First-principles data

Q: What does SevenNet-0 (machine-learned potential) give for ZrTiN2O [C2/m] (remark: without LO-TO splitting)?
A: The top optical phonon is 593 cm⁻¹.